DFT results

Formula & Space group & Theory & ΔHf [eV/atom] \\
\hline
rhombohedral Cs2K2ZnP2 & R-3m, #166 & DFT-LDA & -0.44 \\
triclinic Sc4La3BiO12 & P1, #1 & r²SCAN & -3.50 \\